Simulation summary

formula; space group; functional; absorption threshold for vertical transitions at α = 1 μm⁻¹ [eV]; calculated onset energy in excess of the band gap E_g [eV]; absorption threshold for vertical transitions at α = 10 μm⁻¹ [eV]; 589 nm absorption coefficient due to k-conserving transitions [per μm]; ideal PCE at 0.5 μm absorber thickness (direct transitions only) [%]
NaTl2AsCl6; R-3; r²SCAN+rVV10 shifted to the HSE06 gap; 4.18; 0.11; 4.31; 0.00; 0.0
TlInSiF₆; P3m1, trigonal; r²SCAN shifted to the HSE06 gap; 5.04; 0.05; 5.15; 0.00; 0.0
Cs₂SiO₂(OH)₂; P1̄, triclinic; r²SCAN shifted to the HSE06 gap; 6.39; 0.81; 7.06; 0.00; 0.0
CsScSn2F8; P-1; r²SCAN shifted to the HSE06 gap; 4.35; 0.28; 4.40; 0.00; 0.0
CuH3IO6·H2O; P212121; r²SCAN+rVV10 shifted to the HSE06 gap; 3.88; 0.02; 4.40; 0.00; 0.1
BiF3; P63/mmc; r²SCAN shifted to the HSE06 gap with spin–orbit coupling; 5.70; 0.01; 5.70; 0.00; 0.0
C₆H₁₄ClNO₆; P2₁, monoclinic; r²SCAN+rVV10 shifted to the HSE06 gap; 7.30; 0.08; 8.21; 0.00; 0.0
Ti(SO4)2; R3; r²SCAN shifted to the HSE06 gap; 3.98; 0.06; 4.02; 0.00; 0.0
C₈H₈N₂Br₂; C2/m, monoclinic; r²SCAN+rVV10 shifted to the HSE06 gap; 5.48; 0.35; 6.02; 0.00; 0.0
BaCoO₂Br; Cmcm, orthorhombic; r²SCAN+U shifted to the HSE06 gap; 3.68; 0.00; 4.83; 0.00; 0.6
barium palladium vanadium oxide (BaPdV₂O₈); P3̄, trigonal; r²SCAN shifted to the HSE06 gap; 3.45; 0.11; 3.58; 0.00; 1.4
orthoferrite YFeO₃; -; r²SCAN+U shifted to the HSE06 gap; 3.74; 0.08; 3.95; 0.00; 0.5